Simulation summary

GGA-PBE gives ZrGeTe(100) surface (space group P4/nmm) (d_slab = 9.6 Å) a WF of 4.3 eV.

LDA gives TiMoSi2(100) surface (space group Imm2) (d_slab = 9.2 Å) a WF of 4.1 eV.

GGA-PBE gives BaRhAgAs2(100) surface (space group I-4m2) (d_slab = 6.7 Å) a WF of 3.5 eV.

WC gives Ta2W2Mo(010) surface (space group Cm) (d_slab = 9.0 Å) a WF of 4.8 eV.

r2SCAN+rVV10 gives TaWMo2Si8(010) surface (space group Cmm2) (d_slab = 3.9 Å) a WF of 4.5 eV.

GGA-PBEsol predicts that PtSeTe(11-20) surface (space group P3m1) (d_slab = 5.9 Å) has a WF of 5.1 eV.

GGA-PBE gives the (111) surface of Ta (space group Im-3m) (4.8 Å film) a WF of 3.7 eV. Experiment gives it a work function of 4 eV (bcc, single crystal, (111) face, thermionic emission).

GGA-PBE predicts that NiCu(11-20) surface (space group P-6m2) (d_slab = 7.4 Å) has a WF of 4.5 eV.

GGA-PBEsol predicts that CoTi(110) surface (space group Pm-3m) (d_slab = 12.5 Å) (remark: doubtful) has a WF of 4.2 eV.

PW91 gives TiRuO4(110) surface (space group I41md) (d_slab = 6.9 Å) a WF of 6.5 eV.

GGA-PBE gives La3ScGe3(11-20) surface (space group P-6m2) (d_slab = 4.7 Å) a WF of 2.9 eV.

LDA gives TiNiGe2(110) surface (space group Pmn21) (d_slab = 9.8 Å) a WF of 4.6 eV.

PBE+D3(BJ) gives K2Ge2CS(11-20) surface (space group P3m1) (d_slab = 5.2 Å) a WF of 1.5 eV.

RPBE predicts that an ultrathin sheet of VSSe (space group P3m1) (2-layer stack) has a WF of 4.8 eV.

WC gives the (11-20) surface of Tl (space group P63/mmc) (8.6 Å film) a WF of 3.6 eV. Experimentally, Tl (P63/mmc) has a work function of 3.8 eV (photoelectric).

GGA-PBE gives the (010) surface of WIrO4 (space group Cmmm) (9.9 Å film) a WF of 4.4 eV.

LDA predicts that the (110) surface of TiMoSi4 (space group F222) (4.0 Å film) has a WF of 4.6 eV.

GGA-PBE gives ordered NiP0.5As0.5(11-20) surface (space group P-6m2) (d_slab = 7.0 Å) a WF of 4.9 eV.

optB88-vdW predicts that ordered Zr0.5Ti0.5Si2(010) surface (space group Amm2) (d_slab = 3.6 Å) has a WF of 4.5 eV.

GGA-PBEsol predicts that substitutional boron in a sheet of C (12.5% B doping) has a WF of 5.5 eV.

LDA gives the (100) surface of W2Mo5 (space group C2/m) (9.4 Å film) a WF of 3.9 eV.

GGA-PBEsol predicts that the (100) surface of Re2SiGe (space group P21) (9.6 Å film) has a WF of 4.5 eV.

rVV10 predicts that an ultrathin sheet of 1T-CrTe2 (layer number N = 1) has a WF of 5.3 eV.

GGA-PBEsol predicts that Si9C(11-20) surface (space group R3m) (d_slab = 5.5 Å) has a WF of 5.0 eV.

GGA-PBEsol gives ilmenite CoTiO3(0001) surface (d_slab = 13.8 Å) a WF of 4.8 eV.

PBE+D3(BJ) gives an ultrathin sheet of SnCuO2 (space group P4mm) (3-layer stack) (remark: doubtful) a WF of 5.2 eV.

rev-vdW-DF2 predicts that a sheet of SnReS4 (remark: doubtful) has a WF of 5.8 eV.

GGA-PBE gives the (110) surface of W2Mo (space group Cmme) (3.8 Å film) a WF of 4.2 eV.

optB88-vdW predicts that CoNiSi4(100) surface (space group C2/m) (d_slab = 6.2 Å) has a WF of 5.0 eV.

GGA-PBE gives TiVSi4(110) surface (space group F222) (d_slab = 8.1 Å) a WF of 4.1 eV.

RPBE predicts that rock salt ScN(110) surface (space group Fm-3m) (d_slab = 7.9 Å) has a WF of 2.5 eV.

GGA-PBEsol predicts that CsCl-type RuAl(110) surface (d_slab = 4.2 Å) has a WF of 4.8 eV.